shorted capacitor of wurtzite Al0.67Sc0.33N (0001) on W(110) and under Al(111), 8 cation planes thick, ordered alloy with zigzag chains of the rarer cation, bcc W and fcc Al strained to fit the film, abrupt single-domain model, polarized away from the top interface, at the interface that the polarization points toward by r²SCAN+rVV10 (remark: not checked against measurements; an electrode reconstructed) → interfacial N–W contact density (N in the film, W in the electrode) 1.2 per nm², shortest contact distance between film N and electrode W atoms 2.75 Å, interatomic distance averaged over N(film)···W(electrode) contacts 2.75 Å, interfacial Al–W contact density (Al in the film, W in the electrode) 16.9 per nm², shortest contact distance between film Al and electrode W atoms 2.76 Å, interatomic distance averaged over Al(film)···W(electrode) contacts 2.98 Å
(0001)-oriented wurtzite Al0.67Sc0.33N between shorted (111)-oriented platinum electrodes, 8 cation planes thick, ordered alloy with zigzag chains of the rarer cation, fcc Pt strained to fit the film, abrupt single-domain model, with W in place of the metal of the electrode's first plane at its top interface, polarized away from the top interface, at the interface that the polarization points away from by r²SCAN+rVV10 (remark: not checked against measurements) → interfacial N–W contact density (N in the film, W in the electrode) 25.3 per nm², shortest contact distance between film N and electrode W atoms 2.27 Å, interatomic distance averaged over N(film)···W(electrode) contacts 2.32 Å, interfacial Al–W contact density (Al in the film, W in the electrode) 14.5 per nm², shortest contact distance between film Al and electrode W atoms 2.63 Å, interatomic distance averaged over Al(film)···W(electrode) contacts 2.85 Å